MFM capacitor at V = 0 (film: Pca21 Hf0.5Zr0.5O2 (001), both electrodes: TiN (111) with Ti termination), monodomain ordered-alloy film 8 cation layers thick, rock-salt TiN strained into registry with it, atomically sharp interfaces, cubic fluorite taken as zero polarization, N added to the top interface at 1/2 per outermost cation, P_down state (away from the top electrode) by LDA on r2SCAN+rVV10 geometries (remark: not checked against measurements; the film became distorted at an interface) → E_⊥ in the film (normal to the film plane, negative if opposing P) -3.3 MV/cm
Si(100)-(2×1), with one Cl on each dimer atom, surface Si atom (bonded to Cl and 2 Si, and to S of the adsorbate; 1.9 Å below the adsorbate-free surface's top heavy atom) beside reacted SO2 (inserted into a surface Si-Si bond), coverage 0.85 per nm² by r2SCAN ΔSCF on r2SCAN+rVV10 geometries (remark: its lab check passed, but had no case like this; other products may be lower) → binding energy E_b of the silicon 2p3/2 level with respect to the vacuum level of the surface without adsorbates (calibrated to one measured line) 105.94 eV, Si 2p3/2 CLS relative to the substrate component 1.02 eV, Si 2p3/2 core-level shift excluding final-state screening, relative to the same line of the substrate 0.76 eV, final-state relaxation term in BE(Si 2p3/2) − BE(substrate Si 2p3/2) 0.26 eV
an isolated pair of neutral Rh and Ba atoms, lowest electronic state found by scalar-relativistic r2SCAN → E_HOMO at R = 1.4 Å -2.66 eV, E_HOMO at R = 1.5 Å -2.65 eV, E_HOMO at R = 1.6 Å -2.66 eV, E_HOMO at R = 1.8 Å -2.75 eV, E_HOMO at R = 2 Å -2.90 eV, E_HOMO at R = 2.2 Å -3.04 eV
ring-opening of surface-bound cyclo[CCCH2CCCHCHCH] into CH2CCCHCHCHCC* on the aluminum/iridium-terminated (110) facet of IrAl by optB88-vdW//rev-vdW-DF2 (remark: the same calculation in rev-vdW-DF2 missed its lab check; the barrier may be too low, as DFT didn't follow the whole path) → reaction barrier measured from the adsorbed reactant 1.02 eV
S adatom on CsCl-type RhAl(110), one per surface cell, surface unit cell of area 100 Å² by LAK + Boltzmann transport (remark: the same calculation in r2SCAN missed its lab check on pure metals; a wider cell would probably scatter more) → 1 − p, with p the Fuchs specularity parameter (0 for specular reflection) 0.344, ⟨Δρ·d⟩ per surface, average over current directions, thick film 10.09 μΩ cm nm, resistivity size-effect coefficient per surface, Δρ × t, thick-film limit, transport along [001] 12.04 μΩ cm nm, resistivity size-effect coefficient per surface, Δρ × t, thick-film limit, transport along [1-10] 8.24 μΩ cm nm, σ_d (diffuse scattering, per defect) 24.6 Å², added resistivity × thickness versus the clean surface, scaled to one defect per nm² 7.19 μΩ cm nm
hydroxylated m-ZrO2(-111) (4.5 bridging OH/nm²) after adsorption of 6.0 HCl/nm², cell area 1.33 nm² by r2SCAN+rVV10 (remark: a rebuilt layer, which a real surface needn't reach; from a provisional projection) → average O-Zr back-bond ICOHP before surface modification (bonds that stay intact, surface O that receives 1 added H) -4.36 eV, average O-Zr back-bond ICOHP after surface modification (unbroken bonds, surface O with 1 added H) -2.93 eV
amorphous phase of In-Ga-Zn-O with 1:3:2 cation stoichiometry, H atom (neighbours Ga at 1.71 Å (which has 3 O), In at 1.99 Å (5 O); nearest O at 2.65 and 2.70 Å) at an O vacancy holding one H (charge 0; as H on metal; the missing O was bonded to 1 In and 2 Ga; nearest metals Ga at 1.6 Å, Ga at 1.9 Å, In at 2.5 Å, Zn at 3.3 Å and In at 3.5 Å) by HSE06 on r2SCAN geometries (remark: a learned potential made the glass; it may ionize in a larger cell; this form is never the stable one in HSE06) → s contribution to the local spin moment in the PAW sphere 0.038 electrons
alpha-alumina (space group R-3c), F_{O} center, charge -1, atom: Al with 4 O at 1.86 to 2.42 Å and 1 F at 1.91 Å, 1.5 Å from the defect by r²SCAN → net Bader charge on Al in the ground state 1.84 e, Al Bader charge variation ΔQ with respect to the perfect lattice -0.67 e